DFT results

compound, symmetry, theory, remark, ω_max(Γ) [cm^-1]
tetragonal Ca2NbSnO6, I4/m, MACE-MPA-0 (machine-learned potential), without LO-TO splitting, 621